First-principles data

PBEsol gives Ti on Hf's site in a stack of amorphous HfO2 between Ru(0001) electrodes (2.8 Å from the electrode's outer plane at interface 1, at a site bonded to 5 O + 3 Ru, 10.5×10¹³ per cm²) (remark: one site in one model; includes a wider rearrangement of the stack; another form of the defect shifts it differently; only its sign was checked against measurements) a shift of the electron barrier (positive if the effective work function rises) of 0.14 eV.
r²SCAN gives interstitial F in a stack of amorphous Ta2O5 between TiN(001) electrodes with 5.2 more O per nm² (2.0 Å from the electrode's outer plane at interface 1, 8.6×10¹³ per cm²) (remark: one site in one model; only its sign was checked against measurements) a shift of the electron barrier (positive if the effective work function rises) of 0.16 eV.
LAK predicts that La replacing Ti in the TiN(001) / a-HfO2 / TiN(001) stack (interface #1, 0.7 Å from the electrode's outermost atomic layer, first shell of 5 N and 1 O, 8.6×10¹³/cm²) (remark: one site in one model; only its sign was checked against measurements) has a shift of the electron barrier (positive if the effective work function rises) of -0.08 eV.